First-principles data

Q: What does optB88-vdW on rev-vdW-DF2 geometries give for an ordered monolayer of the carboxylic acid C12H24O2 (R-COOH → RCOO* + H*, R = undecyl, H* on a surface anion) on clean rutile TiO₂(110) slab (2-molecule cell, 3.49 molecules/nm²) (remark: not checked against measurements; sensitive to the slab's thickness)?
A: The ΔE_rxn per molecule (vs uncoated surface + gas, negative if favourable) is -2.89 eV.

Task: estimate the CCSD(T)//ωB97X-D3(BJ) result for the gas-phase reaction AlF₂I + HI → AlFI₂ + HF.
Answer: ΔH of reaction at 298 K 36.6 kJ/mol

Task: estimate the harmonic transition-state theory on r²SCAN+rVV10//rev-vdW-DF2 result for the reaction CH3CH2OH* → CH3CH2O* + H* on Ru(0001) precovered with 1.9 chd per nm² (1.59 nm² cell, chd: 1,3-cyclohexadiene) (remark: the same calculation in rev-vdW-DF2 missed its lab check on clean surfaces' barriers).
Answer: 200 °C forward rate constant, log10(k/s⁻¹) 8.6, 300 °C forward rate constant, log10(k/s⁻¹) 9.4, 400 °C forward rate constant, log10(k/s⁻¹) 9.9 and log10 kb (s⁻¹ per site, unit coverages) at 300 °C 0.7

Task: estimate the DD-r²SCAN result for rhodium incorporated on the hafnium sublattice in hafnium zirconate [Pc, no. 7] (total magnetization (μB): 1 for q = 0, 0 for q = -1) (remark: such values missed their lab check).
Answer: E_rel (q = 0, from the q = -1 geometry) 0.90 eV, Huang–Rhys factor S for relaxation in charge state 0 from the geometry of charge state -1 18, effective harmonic phonon energy of the q = 0 potential energy curve in the 0/-1 configuration coordinate diagram 43 meV, E_rel (q = -1, from the q = 0 geometry) 0.94 eV, Huang–Rhys factor S for relaxation in charge state -1 from the geometry of charge state 0 20 and effective harmonic phonon energy of the q = -1 potential energy curve in the 0/-1 configuration coordinate diagram 40 meV

Q: What does PBEsol on r²SCAN geometries give for Ir migration by the vacancy mechanism in IrSi [Pnma] (self-diffusion, axes b < a < c) (remark: not checked against measurements; an upper bound; activation energies built on it missed their lab check)?
A: The migration barrier in all three dimensions is 3.01 eV.

Task: estimate the DFT-r2SCAN result for a Ga atom (with a share of the trapped electrons; neighbours O at 1.89, 2.00 and 2.04 Å; nearest metal Ga at 2.83 Å; 1.51 Å from the defect) at an O vacancy (charge 0; the missing O was bonded to 4 Ga; nearest metals Ga at 1.5 Å, Ga at 2.0 Å, Ga at 2.3 Å, Ga at 2.4 Å and Ga at 3.3 Å) in amorphous In-Ga oxide (In:Ga = 1:5) (remark: such values missed their lab check; a learned potential made the glass).
Answer: NQCC C_Q for Ga-71 26.6 MHz and η (EFG) 0.76

Task: estimate the rev-vdW-DF2 result for Al(C2H5)3 adsorbed on Al/Sc-terminated Al3Sc(111) precovered with 2.5 acac per nm² (2.03 nm² cell, acac: acetylacetonate).
Answer: shortest bond from adsorbate Al to surface Al 2.82 Å, nearest surface Sc distance from adsorbate Al 3.10 Å, nearest surface Sc distance from adsorbate C 2.71 Å, nearest surface Sc distance from adsorbate H 2.17 Å, longest intra-adsorbate Al-C bond length 2.06 Å and d(C–C) in the adsorbate 1.54 Å

Q: What does TASK on r²SCAN geometries give for InAlP2 (P-4m2) with Se on 3.12% of the P sites (6.8×10²⁰ cm⁻³) (ordered alloy, periodic array of neutral dopants, at the undoped r2SCAN lattice, no spin-orbit coupling) (remark: not checked against measurements)?
A: The rigid-band EF − E_CBM of the pure host at equal electron concentration is 0.159 eV and the N(EF) of the undoped host with rigid bands filled to the same electron concentration is 4.7e+21 per eV per cm³.

Q: What does HSE06 on r²SCAN geometries give for an In atom (bonded to 6 O at 2.14 to 2.40 Å) in amorphous In-Ga-O with In:Ga = 3:1 (melt-quench model no. 5, without defects) (remark: such values missed their lab check, which had only other elements; a learned potential made the glass)?
A: The ¹¹⁵In quadrupolar coupling constant C_Q is 78 MHz.

Q: What does PBEsol on HSE06 geometries give for copper in an interstitial position adjacent to tin incorporated on the hafnium sublattice in monoclinic hafnium dioxide [P2₁/c, no. 14] (charge +2, spin 1/2, about C1 symmetry, nucleus: Cu with 4 O at 1.90 to 1.93 Å, 1 Sn at 2.53 Å and 1 Hf at 2.56 Å, part of the defect and with the most spin) (remark: not checked against measurements)?
A: The ⁶³Cu NQCC (eQV_zz/h) is 8.84 MHz.

Q: What does rev-vdW-DF2 give for solid Fe(C8H7F3NOS)2(OtBu) (C8H7F3NOS has SMILES Cc1nc(C=C([O-])C(F)(F)F)sc1C) (P1̄ molecular crystal with 2 formula units in the primitive unit cell)?
A: The frequency of the lowest optical mode at the Γ point is 26 cm^-1.

Task: estimate the r²SCAN with HSE06 band edges result for beryllium incorporated on the aluminum sublattice in Al₃InP₄ [P4̄3m, no. 215] (alloy with an ordered atomic arrangement) (remark: may be too deep; the host's gap may be too narrow; only probably shallow; this method missed its lab check).
Answer: (0/−) charge transition level above the VBM 0.17 eV and (0/−) charge transition level below the CBM 2.23 eV

Q: What does r²SCAN on HSE06 geometries give for osmium incorporated on the aluminum sublattice in alpha-aluminium oxide [R3̄c, no. 167] (charge +2, spin 3/2, about C3 symmetry, nucleus: Al with 6 O at 1.80 to 2.07 Å, 2.9 Å from the atom with the most spin, mean of 3 alike)?
A: The e²qQ/h of ²⁷Al is -3.47 MHz and the Voronoi spin population of the atom is 0.004 electrons.

Task: estimate the r²SCAN on r²SCAN+rVV10 geometries result for the adsorbed product of the step GaEt3 → GaEt2* + Et* on clean TiN(100) (at a coverage of 0.86/nm²) (remark: the product may have lower forms).
Answer: work function (WF) of the surface with the adsorbed species 3.30 eV

Task: estimate the DFT-r2SCAN result for an H atom (of a hydroxyl; nearest O at 0.974 and 2.05 Å; its O has In at 2.15 Å (which has 5 O), Zn at 2.30 Å (5 O), In at 2.42 Å (5 O)) at interstitial H (charge +1; as a hydroxyl; nearest metals Zn at 2.6 Å, In at 2.6 Å, In at 2.7 Å, Zn at 2.9 Å and Ga at 3.2 Å) in amorphous InGaZnO4 (cooled at 270 K/ps) (remark: such values missed their lab check, which had only other elements; a learned potential made the glass; includes a lasting rearrangement of the glass).
Answer: ²H NMR quadrupolar coupling parameter C_Q 0.274 MHz and η (EFG) 0.06

Q: What does DFT-HSE06 give for germanium incorporated on the zirconium sublattice adjacent to carbon incorporated on the oxygen sublattice in monoclinic zirconium oxide (charge +1, spin 1/2, on the O site with 4 Zr at a mean 2.21 Å, about C1 symmetry, nucleus: C with 1 O at 1.41 Å, 1 Ge at 1.90 Å and 2 Zr at 2.33 to 2.72 Å, part of the defect and with the most spin) (remark: this charge is never the stable one)?
A: The A_iso(¹³C) is 101 MHz, the b(¹³C) (where A∥ = a + 2b) is 68.0 MHz, the Voronoi spin population of the atom is 0.724 electrons, the atomic s spin population ρs (PAW sphere) is 0.027 electrons and the p-orbital spin population in the atom's PAW sphere is 0.364 electrons.

Q: What does r²SCAN+rVV10//rev-vdW-DF2 give for the reaction Rh(hfac)(CO)2* → Rh(hfac)(CO)* + CO* on Rh(100) (hfac: hexafluoroacetylacetonate) (remark: the same calculation in rev-vdW-DF2 missed its lab check)?
A: The barrier height from the adsorbed reactant to the transition state is 0.20 eV and the Ea,app (from the gas-phase reactant) is -5.00 eV.

Q: What does DFT-r2SCAN give for hafnium incorporated on the yttrium sublattice adjacent to germanium incorporated on the yttrium sublattice in cubic yttrium(III) oxide (charge -2, on the Y site with 6 O at 2.28 Å and the Y site with 6 O at 2.25 to 2.33 Å, atom: Hf with 6 O at 1.97 to 2.22 Å, part of the defect)?
A: The ground-state Bader charge of Hf is 2.60 e.

Task: estimate the rev-vdW-DF2 result for CH₂C(CH₂)NCCH₂ adsorbed on CoSi₂(110) exposing both Co and Si atoms (remark: this method missed its lab check).
Answer: formation energy referenced to gas-phase CH₄, NH₃ and H₂ 4.95 eV

Task: estimate the ωB97M-V/C-PCM//B3LYP-D4 result for the cleavage of the Si–O bond by H₃PO₄ in water for the Si(OH)₂F-OSi(OH)₃ cluster model of SiO₂ (1 M etchant, 6 more waters treated explicitly, associative channel) (remark: this method missed its lab check; the change with temperature is unreliable).
Answer: log10 of the reaction rate per bond in 1/s from the Eyring equation at 80 °C with 1 M etchant 0.5 and log10 of the reaction rate per bond in 1/s from the Eyring equation at 160 °C with 1 M etchant 0.3

Q: What does DD-r²SCAN give for Pd on Ga's site in CuAu-I ordered InGaAs2 [P-4m2] (an ordered alloy, in its lowest form at each charge) (remark: the spin is unsure; not checked against measurements)?
A: The relaxation volume in charge state 0 is -2.4 Å^3, the biaxial strain coefficient of the formation energy, (001) plane, tensile strain positive, charge state q = 0 is -83 meV/%, the lower limit over orientations of the formation energy vs. tensile strain slope, [100] uniaxial stress in the tetragonal setting, charge 0 is -77 meV/% and the strain coefficient of the formation energy (tension positive) for uniaxial loading along [100] of the tetragonal cell with free lateral relaxation, most positive over orientations, charge 0 is -5 meV/%.

Q: What does ωB97X-D3(BJ) give for the product complex of the gas-phase protolysis Rh(CH2CHCHCH2)Cp + CH3OH → Rh(CH2CHCHCH2)(CH3O) + CpH (2S+1 = 1)?
A: The r(Rh–C) of the scissile bond is 2.24 Å, the Mayer bond order for the rhodium–carbon bond that undergoes cleavage in the reaction is 0.98, the r(H–O) of the scissile bond is 4.52 Å, the Mayer bond order for the hydrogen–oxygen bond that undergoes cleavage in the reaction is 0.00, the separation of the rhodium and oxygen atoms between which the reaction forms a bond is 1.95 Å and the Rh–O Mayer BO (bond made in the reaction) is 0.64.

Task: estimate the HSE06 on r²SCAN geometries result for Y-substituted InP (F-43m, In-site dopant fraction 6.25%, dopant concentration 1.2×10²¹ cm⁻³) (periodic doping, neutral charge state, lattice vectors held at pristine r2SCAN+rVV10 values, SOC off) (remark: this method missed its lab check).
Answer: calculated Eg(doped) − Eg(undoped), taken between host-like band edges 0.265 eV

Q: What does r²SCAN+rVV10//rev-vdW-DF2 give for the NH* + O* → OH* + N* step on the Al/Ru-terminated (110) facet of RuAl (remark: not checked against measurements; the slab's lower magnetic state isn't used)?
A: The ΔEr (each adsorbed species calculated separately) is 0.56 eV.

Q: What does DFT-r2SCAN give for cation-codoped polar orthorhombic ZrO₂ containing Sc (9.38% of cation sites) and V (9.38% of cation sites) (zero stress, single Zr₂₆Sc₃V₃O₆₄ SQS, homogeneous polarization switching via Pbcm, O ions crossing the cation planes) (remark: the same calculation in r2SCAN+rVV10 missed its lab check; real films switch at far lower fields)?
A: The ideal coercive field from the steepest point of the switching energy profile, forward is 14.4 MV/cm and the intrinsic coercive field for backward switching, from the steepest slope of the energy path is 10.9 MV/cm.

Task: estimate the r²SCAN+rVV10 result for ZrO₂ in the antipolar Pbca structure, dual-substituted on the cation sublattice with 6.25% Ca and 12.5% Ta (zero external stress, random alloy modelled by one Zr₂₆Ta₄Ca₂O₆₄ SQS).
Answer: cell volume divided by the number of cation sites 33.56 Å^3

Q: What does rev-vdW-DF2 give for Al(CH₃CH(CH₂)CH₃)Br(ads) → Al(CH₃CH(CH₂)CH₃)(ads) + Br(ads) on D0₂₃ ZrAl₃(110) (Al-terminated) (remark: this method missed its lab check)?
A: The barrier height from the adsorbed reactant to the transition state is 0.11 eV.

Task: estimate the DFT-HSE06 result for interstitial Cl in amorphous In-Ga-O with an In/Ga atomic ratio of 1/2 (at a site where it rests at charge -1 as a chloride ion, with Cl bonded to Ga at 2.18 Å, Fermi level at the conduction band minimum, against ½Cl2) (remark: a learned potential made the glass; not checked against measurements; one site in one model; includes a lasting rearrangement of the glass).
Answer: E^f (q = -1) -0.64 eV

Task: estimate the r²SCAN+rVV10 result for a free-standing (001) film of 6 cation layers cut from polar orthorhombic (Pca21) Hf0.5Zr0.5O2 (polar axis c, Hf and Zr in alternate planes, 1×2 cell, with 2 × (OH⁻ added on the positive face and H⁺ added on the negative face), doped with 2 Ga for Hf and 1 O vacancy per 53 Å² cell, dopants in the outermost cation layer at the polarization's positive face) (remark: not checked against measurements).
Answer: mean effective co-ordination number of gallium 4.15, mean Ga–ligand bond length 1.911 Å, mean Bader charge qB of gallium 1.90 e, min. Ga–Ga pair distance 3.21 Å, minimum distance r_min from Ga to the O vacancy site 2.38 Å and mean change of the bond vectors well away from the dopants 0.01 Å

Q: What does r²SCAN-D4/SMD//B3LYP-D4 give for the aqueous cleavage of the Si-O bond of Si(C6H5)(OH)2-OSiH3 (a cluster model of a low-k film or a silane's monolayer) by acid hydrolysis with H3O⁺ (3 further explicit waters, etchant at 1 mol/L, associative path) (remark: this method missed its lab check; probably too high, as the hydronium must stay beside the bond)?
A: The Gibbs free energy of activation ΔG‡ at 25 °C for the greatest climb from the reactants or any previously reached minimum is 77.0 kJ/mol and the log10 of the reaction rate per bond in 1/s from the Eyring equation at 25 °C with 1 M etchant is -0.7.

Task: estimate the binary-encounter-Bethe (BEB) theory on G0W0 levels//ωB97X-D3(BJ) result for gaseous InH(OiPr) (name: hydrido(isopropoxo)indium) (remark: this method missed its lab check).
Answer: total electron ionization (EI) cross-section maximum 15.7 Å²

Q: What does dielectric-dependent r²SCAN hybrid on r²SCAN geometries give for tantalum on the silicon sublattice at the Si-core 30° Shockley partial dislocation in carborundum [F4̄3m, no. 216] (Burgers vector 1/6⟨112⟩, line along ⟨110⟩, glide plane (111), core structure: glide set, with its core atoms paired along the line, one defect per 12.3 Å of line) (remark: the same calculation in r2SCAN missed its lab check in Si)?
A: The dislocation binding energy of the defect with charge +1, positive if attractive is 0.74 eV.